Calculated properties

According to r2SCAN, tetragonal PuPt₂Si₂ (No. 129) (remark: not the ground state) has a mean density of states in a window of roughly ±0.4 eV centred on E_F of 0.847 states/eV per atom, a spin polarization near E_F of 46.19 % and a largest local magnetic moment (spin contribution) of 5.021 Bohr magnetons.
At the r2SCAN level, the (11-20) surface of Ta4C2SbAs (P-6m2) (8.3 Å film) shows a mean density of states in a window of roughly ±0.2 eV centred on E_F of 0.535 states/eV per atom.
According to PET-OMat-S (machine-learned potential), tetragonal TaPd₁₁Sn₄ (No. 123) (pair arrangement: intermediate) has a pairwise interaction energy ΔE_int (positive = repulsive) of 0.176 eV.
According to PET-OMat-S (machine-learned potential), orthorhombic Sc₇Rh₂Se₂ (No. 44) has a wavenumber of the lowest-lying optical phonon at the Brillouin zone centre (negative if imaginary) of 77.71 cm^-1.
According to r²SCAN-L, an I-for-S substitution (IS) in trigonal TaSnSSe₃ (No. 156) (on 1 of 4 sublattice sites) (remark: doubtful: it includes the strain energy of another functional's geometry) has a ΔE_sub of -0.08 eV.
At the PBEsol level, the (100) surface of tetragonal Ti₄MnBi₂ (No. 140) (10.4 Å slab) shows an electron work function of 4.19 eV.
According to AM05, Ag substituting for Pd in MgPt5Pd2 (C2/m) (1 in 8) has a mean density of states in a window of roughly ±0.4 eV centred on E_F of 0.948 states/eV per atom.
According to sX-LDA, a neutral Al-on-Ga antisite (site 3 of 3) in GaAlPSb (P3m1) (48-atom cell) has a theoretical occupied-unoccupied gap of 0.000 eV.